Q: What does PBE give for tetragonal LuCsOF2 [P4/mmm]?
A: The mass density is 6.70 g/cm^3, the ΔE vs. competing phases is 164 meV atom⁻¹ and the cohesive energy E_c is 5.25 eV/atom.

Task: estimate the r2SCAN result for orthorhombic RhTaP [Pnma].
Answer: magnetization M 0.00 μB per atom

Task: estimate the HSE06 result for Li6MgF8 [Fm-3m].
Answer: computed bandgap 10.96 eV

Task: estimate the r2SCAN+U result for tetragonal LiMnO6P [P42/m].
Answer: ΔE_f -1.93 eV/atom

Q: What does r2SCAN give for tetragonal CuMg2LiGe2 [P-4m2]?
A: The mean atomic volume is 16.7 Å³ per atom.

Q: What does r2SCAN give for CuAlSi2P4 [I-4] (no spin)?
A: The mean atomic volume is 18.5 Å³ per atom.

Q: What does PBE give for orthorhombic MnSbS2Cl [Pnma]?
A: The max. atomic moment is 4.17 Bohr magnetons, the saturation magnetization is 0.00 T and the E(lowest non-FM order) − E(FM) is -57 meV per magnetic atom.

Q: What does r2SCAN give for LaMn2AcO6 [R32]?
A: The ΔE_f is -3.01 eV/atom.

Measurements on FeRb2F5 (Pnma) find an ordered moment of 3.5 μB (for Fe, extrapolated to 0 K).
Q: What does r2SCAN give for tetragonal FeRb2F5 [P4/mmm]?
A: The max. atomic moment is 3.97 Bohr magnetons, the saturation magnetization is 0.00 T and the E(lowest non-FM order) − E(FM) is -67.5 meV per magnetic atom.

Q: What does PBEsol+DMFT at 600 K with a fixed double counting, paramagnetic give for Ti2Fe4SnSb [R-3m] (double counting: fixed, kelvin: 600)?
A: The E_g (DMFT, paramagnetic) is 0.0 eV, the m*/m_band (DMFT) is 2.1, the Sommerfeld parameter γ per f.u. in dynamical mean-field theory (DMFT) is 48.5 mJ/(mol K²), the maximum single-axis long-lived local moment of the paramagnetic phase from DMFT is 0.6 Bohr magnetons and the largest DMFT instantaneous local moment m_inst along the spin quantisation axis is 1.77 Bohr magnetons.

As measured, ZrAl (Cmcm) has a density of 5.022 g/cm³ (X-ray density).
Task: estimate the PBEsol result for CrB-type ZrAl [Cmcm].
Answer: mass density 5.11 g/cm^3 and density of states at the Fermi level 0.66 per eV per atom

Q: What does r2SCAN give for tetragonal Al2CuTi [P4/mmm]?
A: The mean atomic volume is 14.4 Å³ per atom.

As measured, PdSe2 (distorted pyrite-type orthorhombic, Pbca) has a density of 6.77 g/cm³.
Q: What does r2SCAN+rVV10 give for monoclinic PdSe2 [C2/c]?
A: The mass density is 7.16 g/cm^3, the ΔE vs. competing phases is -47 meV atom⁻¹ and the cohesive energy E_c is 3.61 eV/atom.

Q: What does r2SCAN give for NaCu4Se4 [P63/mmc]?
A: The magnetization M is 0.00 μB per atom.

Task: estimate the r2SCAN result for hexagonal Pb3CuLu5 [P63/mcm].
Answer: computed bandgap 0.00 eV

Q: What does r2SCAN give for tetragonal Ni2LuSi2 [I4/mmm]?
A: The mean atomic volume is 14.2 Å³ per atom.

Task: estimate the r2SCAN result for rhombohedral GaInIr3S2 [R-3m].
Answer: ΔE_f -0.35 eV/atom

Q: What does HSE06 give for cubic AgTlSe [F-43m]?
A: The computed direct gap E_g^dir is 0.57 eV.

Task: estimate the r2SCAN+rVV10 result for orthorhombic PdK2P2 [Cmcm].
Answer: ΔE_f -0.43 eV/atom

Q: What does r2SCAN give for tetragonal ZnMnGe [P4/nmm]?
A: The mass density is 6.86 g/cm^3, the cohesive energy E_c is 2.93 eV/atom and the density of states at the Fermi level is 0.476 per eV per atom.

Q: What does r2SCAN give for Co3Sn2S2 [R-3m]?
A: The bulk elastic modulus is 113 GPa.

Task: estimate the r2SCAN+U result for tetragonal CrLiF4 [I41md].
Answer: computed bandgap 3.46 eV

Task: estimate the r2SCAN result for cubic SnSrNaK [F-43m].
Answer: magnetization M 0.00 μB per atom

Task: estimate the a fit to the RPA's screening (on r2SCAN's bands) result for hexagonal Cd3K2CsP3 [P-62m].
Answer: inverse screening radius 1.12 Å⁻¹